Within DFT-PBEsol, SnHg3S4 (I-42m) is found to have an energy relative to the ordered I-42m structure of 0.000 meV atom⁻¹. Ag3AlS4 (Amm2) was studied in r2SCAN-L (remark: doubtful: it includes the strain energy of another functional's geometry), where its energy relative to the ordered I-42m structure equals 18.55 meV atom⁻¹. Within DFT-PBEsol, BaLi2GeS4 (P-42c) is found to have an energy relative to the ordered I-42m structure of 211.6 meV atom⁻¹ and a harmonic average of the effective mass of holes over crystal directions of 1.034 m_e. Cu2CaGeTe4 (Ama2) was studied in GAM (remark: doubtful: it includes the strain energy of another functional's geometry), where its energy relative to the ordered I-42m structure equals 149.5 meV atom⁻¹.